compound, symmetry, case, theory, remark, result
GaN, -, "beryllium at the gallium position complexed with calcium at the gallium position, charge -1, spin 1/2, about C1 symmetry, nucleus: Ga with 4 N at 1.94 to 1.96 Å, 3.25 Å from the atom with the most spin", PBEsol on HSE06 geometries, the isotropic part lacks core polarization, isotropic ⁶⁹Ga hyperfine coupling a -19.5 MHz; axial ⁶⁹Ga hyperfine coupling b (A∥ = a + 2b) 0.64 MHz
a free-standing (100) film of 6 cation layers cut from rutile (P42/mnm) TiO2, -, "2×2 cell, with 1 × (O replaced by 2 Cl) on each face per 54 Å² cell", r²SCAN on r²SCAN+rVV10 geometries, not checked against measurements; these methods wrongly put other TiO2 phases below rutile, energy relative to the bulk rutile (P42/mnm) phase and free HCl and H2O at 0 K 203.8 meV per cation
diffusion of the interstitial O along the (011) twin boundary in C54 TiSi2, -, with a the shortest axis and c the longest, DFT (r2SCAN), not checked against measurements, segregation energy from the same defect in bulk TiSi2 (negative if bound) -0.79 eV
OH-terminated α-cristobalite SiO₂(101) with 4.9 single Si-OH groups per nm², -, "band of the O-H stretch of weakly hydrogen-bonded OH bonded to Si (the lower in wavenumber of 2 such; one mode per cell) at the reacting site after the step O-SiMe3* + AlMe3 → O-AlMe2* + SiMe4 (earlier: SiMe3(NMe2) binds at O-H and loses NMe2 as HNMe2), 1.6 nm² per periodic cell", rev-vdW-DF2, such values missed their lab check in r2SCAN+rVV10; the product may have lower forms, harmonic wavenumber 3601 cm-1
"layered La-doped Pca2₁ HfO₂, La on 6.25% of cation sites filling adjacent cation planes ⊥ b in turn, with compensating vacancies on 1.56% of O sites", -, "zero stress, Hf₃₀La₂O₆₃ supercell, homogeneous switching via Pbcm with O atoms crossing the cation planes", HSE06 on r²SCAN+rVV10 geometries, -, calculated band gap (at the transition state) 4.82 eV
gaseous SbMe2(SMe), -, name: (methanethiolato)dimethylantimony, binary-encounter-Bethe (BEB) theory on G0W0 levels//ωB97X-D3(BJ), this method missed its lab check, peak total electron-impact ionization cross section 19.2 Å²
the reaction Ir(cod)(Cp)* → Ir(Cp)* + cod* on Ir(211) precovered with 5.5 H per nm², -, "1.82 nm² cell, cod: 1,5-cyclooctadiene", r²SCAN+rVV10//rev-vdW-DF2, "the same calculation in rev-vdW-DF2 missed its lab check on clean surfaces' barriers; the barrier may be far too high, as the path may not begin at the reactant's lowest pose; DFT didn't follow the whole path", energy of the transition state relative to the gas-phase reactant -0.89 eV
added carbon atom in amorphous Ti₃₅Si₂₂N₄₃, -, "averaged over cells, excluding ZPE", PBEsol on rescaled r²SCAN geometries, "not checked against measurements; a most stable site has a host atom moved to another place, and a lower one may have been missed; a site's energy may be too low, if the glass itself settled; a cell of the glass isn't fully settled; the settled glass's own saddles weren't calculated, which makes the barrier unsure; for H in metallic glasses such barriers are mostly above the measured ones; a learned potential made the glass", activation energy of diffusion 2.54 eV
pyridine adsorbed on bare α-Al2O3(1-102), -, "coverage 0.82 per nm², intact", HSE06-D3//r²SCAN+rVV10, -, adsorption energy (negative if bound) -1.85 eV
amorphous In-Zn oxide (In:Zn = 1:2), -, "Zn atom (bonded to 4 O at 1.95 to 2.03 Å) (the higher in coupling of 2 such), defect-free, quenched sample 6", DFT (r2SCAN), such values missed their lab check; a learned potential made the glass, quadrupole coupling C_Q of ⁶⁷Zn 15.4 MHz; field-gradient asymmetry η 0.88
"In-Ga-Zn oxide (amorphous, 2:1:3 metal atomic ratio)", -, "O atom (bonded to 2 In and 1 Ga; 3.77 Å from the defect) at interstitial H (charge -1; as H on metal; nearest metals Zn at 1.7 Å, Ga at 1.8 Å, In at 2.6 Å, Ga at 3.0 Å and Zn at 3.0 Å)", DFT (r2SCAN), such values missed their lab check; a learned potential made the glass; usually not the lowest form at this charge, quadrupole coupling C_Q of ¹⁷O 4.96 MHz; field-gradient asymmetry η 0.05
amorphous indium gallium oxide with an atomic In:Ga ratio of 1:5, -, "O atom (bonded to 3 In and 1 Ga at 1.89 to 2.33 Å), no defects, quench #7", DFT (r2SCAN), such values missed their lab check; a learned potential made the glass, quadrupole coupling C_Q of ¹⁷O -2.19 MHz; field-gradient asymmetry η 0.36
(CH₃)₂NNH₂ on F/Ru(0001) at an F precoverage of 11.8 atoms/nm², -, slab cell with a surface area of 1.02 nm², rev-vdW-DF2, -, shortest bond from adsorbate N to surface Ru 2.40 Å; longest C-N bond length within the adsorbate 1.45 Å; N-N bond length within the adsorbate 1.36 Å
m-HfO₂, -, "lutetium at the hafnium position complexed with titanium at the hafnium position, charge 0, spin 1/2, about C1 symmetry, nucleus: Hf with 7 O at 2.04 to 2.23 Å, 2.23 Å from the atom with the most spin", hybrid DFT (HSE06), hardly checked against measurements for such a metal; the isotropic part lacks core polarization, isotropic ¹⁷⁷Hf hyperfine coupling a -14.2 MHz; axial ¹⁷⁷Hf hyperfine coupling b (A∥ = a + 2b) -0.69 MHz
wurtzite ZnO, P63mc, "N on O's site next to interstitial Li, charge +1, spin 1/2, about Cs symmetry", DD-PBE0 on HSE06 geometries, -, net spin on all the Li atoms 0.00 electrons; net spin on all the N atoms 0.73 electrons; net spin on all the O atoms 0.16 electrons; net spin on all the Zn atoms 0.11 electrons
tetragonal BaO₃Ti, #99, iridium at the barium position, r²SCAN with HSE06 band edges, "the perfect host is probably unstable at 0 K; spin-orbit coupling matters here, and is left out; less sure for a partly filled d or f shell; a charge may not be stable; the host's gap is unsure", transition level above valence band (+1/0) 2.32 eV; transition level below conduction band (+1/0) 0.99 eV; transition level above valence band (0/-1) 2.50 eV; transition level below conduction band (0/-1) 0.81 eV